DFT results

## monoclinic hafnium dioxide [P21/c, #14], C_i defect, net spin moment: 0 μB for charge 0, 1 μB for charge -1, metastable defect configuration for charge -1
r2SCAN results
remark: a lower electronic state was found; one charge is never the lowest (negative U); the host also self-traps holes; such values missed their lab check
FWHM at 0 K of the luminescence from hole capture by a centre of charge -1: 0.57 eV

## β-trisilicon tetranitride [P63/m, #176], C_i defect, spin-polarized, total moment 0 μB at charge state +2 and 1 μB at charge state +1
HSE06 results
remark: such values missed their lab check
full width at half maximum of the emission band at 0 K for electron capture at charge +2: 0.40 eV

## diamond cubic elemental silicon [Fd-3m, #227], Hf_i defect, spin-polarized, total moment 3 μB at charge state +1 and 2 μB at charge state 0
DD-r2SCAN results
remark: the spin is unsure; such values missed their lab check
full width at half maximum of the emission band at 0 K for electron capture at charge +1: 0.09 eV
FWHM at 0 K of the luminescence from hole capture by a centre of charge 0: 0.10 eV

## indium gallium zinc oxide [P2/m, #10], Mg_Zn–V_O center, with an ordered cation distribution, O site with local environment 3 In + 1 Zn, mean neighbour distance 2.12 Å, net spin moment 1 μB when the charge is +1 and 0 μB when it is 0, in a metastable geometry when it is 0
DD-r2SCAN results
remark: one charge is never the lowest (negative U); the pair isn't bound at some charges; such values missed their lab check
FWHM at 0 K of the luminescence from hole capture by a centre of charge 0: 0.45 eV